r2SCAN+rVV10 predicts that a free-standing (110) slab of monoclinic (P21/c) ZrO2 with 8 cation layers (with 3 × (O added as a peroxide) on each face per 39 Å² cell) (remark: the same calculation in HSE06 missed its lab check; the k-mesh can miss a band edge) has an E_vac − E_VBM(bulk) averaged over both surfaces of 7.89 eV.
one-shot HSE06 on r2SCAN+rVV10 orbitals and geometries gives a free-standing (011) film of 4 cation layers cut from polar orthorhombic (Pca21) Hf0.5Zr0.5O2 (polar axis c, Hf and Zr in alternate planes, with 1 × (F⁻ added on the positive face and O replaced by F on the negative face) per 37 Å² cell) (remark: not checked against measurements; the k-mesh can miss a band edge) an ionization potential (IP) on the positive-polarization side of 9.14 eV, an ionization energy of the negative polar surface of 7.27 eV, a P+ surface electron affinity of 3.62 eV, an EA (negative polar face) of 1.75 eV and a computed E_g (counting any surface states) of 5.52 eV.
HSE06 on r2SCAN+rVV10 geometries gives a free-standing (011) slab of polar orthorhombic (Pca21) HfO2 with 8 cation layers (polar axis c, with 2 × (F⁻ added on the positive face and O replaced by F on the negative face) per 37 Å² cell) (remark: this method missed its lab check; it may have no barrier to the lower form; only metastable; the k-mesh can miss a band edge) an ionization energy from the bulk VBM at the positive polar surface of 6.98 eV and an ionization energy from the bulk VBM at the negative polar surface of 6.58 eV.
one-shot HSE06 on r2SCAN+rVV10 orbitals and geometries predicts that a free-standing α-PbO2-type (Pbcn) TiO2(100) slab with 2 cation layers (indexed on a 4.5 × 5.5 × 4.9 Å cell, bare) (remark: not checked against measurements; the film left that phase as it relaxed, and what it became depends on the search; the k-mesh can miss a band edge) has a mean ionization potential (IP) of the top and bottom surfaces of 8.93 eV.
r2SCAN+rVV10 predicts that a (100)-oriented freestanding β-Ga2O3 (C2/m) film 6 cation layers thick (indexed on a 12.2 × 3.0 × 5.8 Å cell, bare) (remark: the same calculation in HSE06 missed its lab check; the k-mesh can miss a band edge) has an E_vac − E_VBM(bulk) averaged over both surfaces of 7.33 eV.